Simulation summary

## chrysoberyl-type BeCr2O4, at 600 K
r²SCAN+U results
lattice thermal conductivity (a): 16 W/(m K)
lattice thermal conductivity (b): 20 W/(m K)
lattice thermal conductivity (c): 21 W/(m K)

## SeS2 (space group C2, no. 5), electrons in the conduction band
r²SCAN+SOC results
highest power factor over relaxation time (300 K): 16 ×10¹⁰ W/(m K² s)
highest power factor over relaxation time (600 K): 48 ×10¹⁰ W/(m K² s)
highest power factor over relaxation time (900 K): 73 ×10¹⁰ W/(m K² s)

## LaNbO4 (space group P2/c, no. 13)
r²SCAN results
vibrational free energy (50 K): 64 meV/atom
vibrational free energy (100 K): 62 meV/atom
vibrational free energy (200 K): 52 meV/atom
vibrational free energy (298 K): 35 meV/atom
vibrational free energy (600 K): -55 meV/atom
vibrational free energy (1000 K): -230 meV/atom

## BaSrZn2O2Se2 (space group P3m1, no. 156)
r²SCAN results
remark: signs depend on the cell's orientation
second-harmonic coefficient (d33): 5.42 pm/V
second-harmonic coefficient (d22): -1.94 pm/V
second-harmonic coefficient (d31): -0.19 pm/V

## SmPdTl (space group P-62m, no. 189)
r²SCAN results
plasma energy (a): 2.8 eV
plasma energy (c): 4.5 eV

## Fr2TlF3 (space group Cmcm, no. 63)
r²SCAN results
remark: without LO-TO splitting
top optical phonon: 295 cm-1

## MgGa2GeN4 (space group I-42m, no. 121), at 600 K
r²SCAN results
lattice thermal conductivity: 38 W/(m K)
isotopically pure lattice thermal conductivity: 39 W/(m K)
lattice thermal conductivity in 100 nm grains: 17 W/(m K)
lattice thermal diffusivity: 12 mm²/s
isochoric heat capacity: 3.23 MJ/(m³ K)
heat capacity weighted anharmonic linewidth percent of frequency: 0.97

## ZnMnAl4Se8 (space group P-4), at 600 K
r²SCAN+rVV10 results
lattice thermal conductivity: 3.2 W/(m K)
isotopically pure lattice thermal conductivity: 3.2 W/(m K)
lattice thermal conductivity in 100 nm grains: 2.1 W/(m K)
lattice thermal diffusivity: 1.9 mm²/s
isochoric heat capacity: 1.67 MJ/(m³ K)
heat capacity weighted anharmonic linewidth percent of frequency: 1.9

## Ce2SeF4 (space group R-3m, no. 166)
HSE results
electronic permittivity: 4.05
refractive index: 2.01
birefringence: 0.085
reflectance below the gap: 0.113
electronic polarisability: 13.8 Å³ per formula unit

## MgSc2MoO6 (space group P1, no. 1)
r²SCAN+U and HSE06 results
remark: signs depend on the cell's orientation
piezoelectric strain coefficient (d21): -0.4 pC/N
piezoelectric strain coefficient (d22): 1.0 pC/N
piezoelectric strain coefficient (d23): 0.4 pC/N
piezoelectric strain coefficient (d24): 0.1 pC/N
piezoelectric strain coefficient (d25): 0.0 pC/N
piezoelectric strain coefficient (d26): 2.0 pC/N

## Ba2Mg3F10 (space group C2/m, no. 12)
HSE results
electronic permittivity: 2.18
refractive index: 1.48
birefringence: 0.011
reflectance below the gap: 0.037
electronic polarisability: 13.4 Å³ per formula unit

## Pa6NpN12 (space group R-3, no. 148), at 600 K
r²SCAN results
frequency below which heat is carried in 100 nm grains (50%): 68 cm-1
frequency below which heat is carried in 100 nm grains (90%): 183 cm-1